Computed values

MgTeO4 (I-4, No. 82) by r²SCAN (remark: without LO-TO splitting) => highest optical phonon frequency at Γ 869 cm-1